First-principles data

compound, symmetry, case, method, remark, result
Nb3Rh, Fm-3m, "neutral Rh vacancy, 32-atom cell", optPBE-vdW, -, DOS near E_F (about ±0.4 eV) 0.751 states/eV per atom
TaSn4S6Se4, P3m1, "As_S defect (site 6 of 6), 1/18 substitution", LDA, -, DOS near E_F (about ±0.4 eV) 0.327 states/eV per atom
CaSn2, R-3m, "In substituting for Sn (6-fold site), 25% In", rMS-RPBEl, -, DOS near E_F (about ±0.4 eV) 0.364 states/eV per atom
SrMg4La, F-43m, "neutral O_i defect, 24 atoms per supercell", r2SCAN, -, DOS near E_F (about ±0.4 eV) 0.716 states/eV per atom
AuCu3-type UAl3, -, -, OFR2, not the ground state, DOS near E_F (about ±0.4 eV) 1.027 states/eV per atom; near-E_F spin polarization 37.75 %; max. atomic spin moment m_s 1.993 μ_B
Ti2Pt3Cu3, R32, -, r2SCAN, -, DOS near E_F (about ±0.4 eV) 0.383 states/eV per atom
Zr2Rh3Si, R-3m, "Sn_Si defect, 1/4 substitution", HSE06, -, DOS near E_F (about ±0.4 eV) 0.423 states/eV per atom
NiCr2S4, Fd-3m, "neutral V_S defect, 28 atoms per supercell", r2SCAN, doubtful, DOS near E_F (about ±0.4 eV) 0.417 states/eV per atom; near-E_F spin polarization 88.87 %; net μ_spin per cell 18.01 μ_B; max. atomic spin moment m_s 2.976 μ_B
Pd7Au5, C2/m, -, GAM, -, DOS near E_F (about ±0.4 eV) 1.199 states/eV per atom
MoCu3Te4, P-43m, "I_Te defect, 1/16 substitution", LDA, -, DOS near E_F (about ±0.4 eV) 0.731 states/eV per atom
NbWS4, R3m, -, r2SCAN+D3(BJ), -, DOS near E_F (about ±0.4 eV) 0.354 states/eV per atom
Ca4MgGa3, P4/mmm, "neutral V_Ga defect (site 3 of 3), 32 atoms per supercell", HSE06, -, DOS near E_F (about ±0.4 eV) 0.420 states/eV per atom
K2NbRuO6, Fm-3m, -, LDA, -, DOS near E_F (about ±0.4 eV) 0.483 states/eV per atom
Cu3SbSe4, I-42m, "Ag_Cu defect (site 1 of 2), 1/12 substitution", MS-PBEl, -, DOS near E_F (about ±0.4 eV) 0.330 states/eV per atom
Sc4Ag2ZnGa, R-3m, "Hf_Sc defect (next to 4 Ag, 3 Ga and 1 Zn), 1/16 substitution", BEEF-vdW, -, DOS near E_F (about ±0.4 eV) 0.981 states/eV per atom
SrNi4O8, R-3m, "Be_Ni defect (site 1 of 2), 1/8 substitution", r2SCAN, -, DOS near E_F (about ±0.4 eV) 0.415 states/eV per atom; near-E_F spin polarization 42.91 %; net μ_spin per cell 1.965 μ_B; max. atomic spin moment m_s 1.232 μ_B